Calculated properties

According to linear response in r²SCAN, BiThTe (P4/nmm) has an e-ph coupling parameter λ from the r²SCAN meta-GGA of 0.33.